DFT results

Mg2Ir2Ge (No. 71) by r2SCAN meta-GGA => ε′(633 nm) -1.7, absorptive part ε_2 of the complex permittivity for 633 nm light 12